Computed values

When orthorhombic ZrTiMo$_2$Si$_2$ (space group Pmn2$_1$, No. 31) (in the unit cell of HfZrMo$_2$Si$_2$) is calculated with MS0, the density of states within about 0.4 eV of the Fermi energy is 0.478 states/eV per atom. When trigonal HfSc$_3$Zn$_8$ (space group P3m1, No. 156) is calculated with GGA-PBEsol, the density of states within about 0.4 eV of the Fermi energy is 0.854 states/eV per atom. When trigonal Y$_9$Al$_3$SO$_2$ (space group P$\bar{3}$m1, No. 164) is calculated with GGA-PBEsol, the density of states within about 0.4 eV of the Fermi energy is 0.593 states/eV per atom. We ran DFT-LDA on trigonal Ti$_4$S$_2$Se$_5$Te (space group P3m1, No. 156) and found that its density of states within about 0.4 eV of the Fermi energy is 0.421 states/eV per atom. We ran WC on cubic MnZn$_3$Pt$_{12}$ (space group Im$\bar{3}$m, No. 229) and found that its density of states within about 0.4 eV of the Fermi energy is 0.777 states/eV per atom, its spin polarisation near the Fermi level is 8.61 % and its maximum spin magnetic moment on a single atom is 3.660 Bohr magnetons. When monoclinic TiSn$_3$S$_4$Te$_4$ (space group C2, No. 5) (+1.5% (100) biaxial strain) is calculated with SCAN, the density of states within about 0.4 eV of the Fermi energy is 0.352 states/eV per atom. We ran r²SCAN on tetragonal Nb$_4$MoSi$_3$ (space group I4/mcm, No. 140) and found that its density of states within about 0.4 eV of the Fermi energy is 0.560 states/eV per atom. We ran GGA-PBEsol on filled skutterudite LaRu$_4$Sb$_{12}$ (+0.75% uniaxial strain parallel to [001]) and found that its density of states within about 0.4 eV of the Fermi energy is 0.511 states/eV per atom, its total energy per atom referenced to zero strain is 0.752 meV/atom and its applied uniaxial stress (σ > 0 for tension) is 1.390 GPa. When tetragonal Pd$_{12}$AuPb$_3$ (space group P4/mmm, No. 123) is calculated with HSE, the density of states within about 0.4 eV of the Fermi energy is 0.403 states/eV per atom. We ran HSE on hexagonal Ca$_3$Ta$_2$O$_3$Te$_4$ (space group P6$_3$, No. 173) (remark: doubtful: the average over energy may be far from the value at the Fermi level itself, and can even change the other way) and found that its density of states within about 0.4 eV of the Fermi energy is 0.260 states/eV per atom. When trigonal Sn$_7$SiC$_4$ (space group P3m1, No. 156) is calculated with GGA-PBEsol, the density of states within about 0.4 eV of the Fermi energy is 0.309 states/eV per atom. We ran MS-PBEl on tetragonal UPdSb$_2$ (space group P4/nmm, No. 129) (+3% (001) biaxial strain) (remark: doubtful: the cells may be in different spin or electronic states, so their differences needn't come from the stated change) and found that its density of states within about 0.4 eV of the Fermi energy is 1.130 states/eV per atom and its maximum spin magnetic moment on a single atom is 2.063 Bohr magnetons. When NbS2 (space group P63/mmc) (-3% uniaxial strain along [11-20], other dimensions held) is calculated with GFN1-xTB (tight binding) (remark: doubtful: it relaxed to a cell whose proportions differ from the given one's by over 8%), the density of states within about 0.4 eV of the Fermi energy is 0.889 states/eV per atom, the total energy per atom referenced to zero strain is 4.889 meV/atom and the applied uniaxial stress (σ > 0 for tension) is -3.947 GPa. When trigonal Ge$_3$Si$_2$C (space group P3m1, No. 156) (-1% (10$\bar{1}$0) biaxial strain) is calculated with GFN1-xTB (tight binding), the density of states within about 0.4 eV of the Fermi energy is 0.201 states/eV per atom, the total energy per atom referenced to zero strain is 1.587 meV/atom and the average in-plane stress (tensile positive) is -1.211 GPa. We ran r²SCAN on tetragonal TaCoGe (space group P4$_2$22, No. 93) and found that its density of states within about 0.4 eV of the Fermi energy is 0.488 states/eV per atom and its E − E(F$\bar{4}$3m ordering) is 464.0 meV/atom. We ran DFT-LDA on TiSn2NbSe3S5 (space group Pm) and found that its density of states within about 0.4 eV of the Fermi energy is 0.320 states/eV per atom.